Simulation summary

Compound, Symmetry, System, Theory, Remark, γ_surf [J m⁻²]
TaNb₂CrN₂, "P4/nmm, no. 129", "(100) surface, 4.6-Å-thick slab", DFT-HSE06, doubtful: it includes the strain energy of another functional's geometry, 2.92
BaVRuO₆, "P312, no. 149", "(112̄0) surface, 10.2-Å-thick slab", DFT-r2SCAN, not the ground state, 0.38
Cu2GeS2Te, Imm2, "(100) surface, 5.9 Å film", DFT-HSE06, doubtful: it includes the strain energy of another functional's geometry, 0.41
Ti₃NSe, "Cmcm, no. 63", "(110) surface, 6.1-Å-thick slab", DFT-PBEsol, -, 1.86
ScPdIn2, Cmcm, "(001) surface, 3.6 Å film", DFT-HSE06, doubtful: it includes the strain energy of another functional's geometry, 1.37
Mn₃Rh₂Pt, "P3̄m1, no. 164", "(101̄0) surface, 7.4-Å-thick slab", PET-OMat-S (machine-learned potential), -, 2.03
MgZn3S3Se, P3m1, "(11-20) surface, 7.8 Å film", DFT (LDA), doubtful: it includes the strain energy of another functional's geometry, 0.64
Sr₂SnS₃, "C2/c, no. 15", "(001) surface, 4.0-Å-thick slab", DFT-HSE06, -, 0.54
CoNi₄, "I4/m, no. 87", "(001) surface, 6.9-Å-thick slab", PET-OMat-S (machine-learned potential), -, 2.49
Cd₂Hg₃S₃Se₂, "Imm2, no. 44", "(010) surface, 8.5-Å-thick slab", PET-MAD-S 1.6 (machine-learned potential), -, 0.28
Pd₈AuIn₂, "Immm, no. 71", "(001) surface, 6.0-Å-thick slab", DFT-PBEsol, -, 1.65
Zr₃Mn₂Au, "P4/mmm, no. 123", "(110) surface, 8.9-Å-thick slab", DFT-PBEsol, -, 1.91
Ba₂CdSb₂, "Cmc2₁, no. 36", "(100) surface, 9.7-Å-thick slab", DFT (LDA), doubtful: it includes the strain energy of another functional's geometry, 0.71
HfMoGe, Pnma, "(100) surface, 10.4 Å film", HISS+SOC, doubtful: it includes the strain energy of another functional's geometry, 3.12
FePt₅, "P6̄2m, no. 189", "(101̄0) surface, 12.4-Å-thick slab", DFT-r2SCAN, -, 2.13
hexagonal La2O3, P-3m1, "(10-11) surface, 11.8 Å film", r²SCAN+D3(BJ)-ATM+SOC, doubtful: it includes the strain energy of another functional's geometry, 1.50
ScPtNiGa, "P6̄m2, no. 187", "(112̄0) surface, 8.3-Å-thick slab", MACE-MPA-0 (machine-learned potential), -, 1.37
SrMgZnGa₂, "I4̄m2, no. 119", "(100) surface, 6.5-Å-thick slab", r²SCAN+D3(BJ)-ATM, -, 1.13
UIr₃, "Pm3̄m, no. 221", "(111) surface, 9.2-Å-thick slab", DFT-PBEsol, -, 2.42
In3Ga2P4Sb, Cm, "(010) surface, 8.2 Å film", DFT-PBEsol, -, 0.65
CaMg₅Pt₆, "Cmmm, no. 65", "(010) surface, 6.4-Å-thick slab", DFT-PBEsol, -, 1.59
Zr₂CoGe, "P2₁/m, no. 11", "(001) surface, 20.6-Å-thick slab", DFT-HSE06, doubtful: it includes the strain energy of another functional's geometry, 1.73
Ta₄Ru₅Zn, "P4/mmm, no. 123", "(110) surface, 6.7-Å-thick slab", DFT-HSE06, doubtful: it includes the strain energy of another functional's geometry, 2.41
PbSnSTe, "Cm, no. 8", "(010) surface, 4.3-Å-thick slab", DFT-HSE06, -, 0.13